Calculated properties

Crystal & Case & Functional & Remark & Result \\
\hline
isolated slab with 6 metal-atom layers built from bulk ferroelectric Pca21 ZrO$_2$ in the (001) orientation & 1×2 slab, polar c axis, 3 added F⁻ at the positive face and as many F on O sites at the negative face per 53 Å² cell & one-shot HSE06 on r²SCAN+rVV10 orbitals and geometries & not checked against measurements; the k-mesh can miss a band edge & surface ionization energy at the positive end of the polarization 8.04 eV; ionisation energy I of the surface with negative bound charge 8.35 eV; electron affinity of the positive polar surface 2.70 eV; χ (P⁻ surface) 3.01 eV; calculated band gap E$_g$ (counting any surface states) 5.34 eV \\
free-standing HfO$_2$ slab (parent phase: antipolar orthorhombic Pbca, orientation: (100), cation layers: 6) & 1 adsorbed HCl per face per 26 Å² surface unit cell, indices based on a 10.0 × 5.2 × 5.0 Å unit cell & HSE06 on r²SCAN+rVV10 geometries & this method missed its lab check; sensitive to the arrangement of H; the k-mesh can miss a band edge & E$_{vac}$ − E$_{VBM}$(bulk) averaged over both surfaces 9.45 eV \\
free-standing Hf$_{0.5}$Zr$_{0.5}$O$_2$ slab (parent phase: antipolar orthorhombic Pbca, orientation: (001), cation layers: 4) & indices in the a, b, c = 10.0, 5.2, 5.1 Å setting, Hf/Zr alternating plane by plane, adsorbate-free & one-shot HSE06 on r²SCAN+rVV10 orbitals and geometries & this method missed its lab check; the k-mesh can miss a band edge & E$_{vac}$ − E$_{VBM}$(bulk) averaged over both surfaces 8.18 eV \\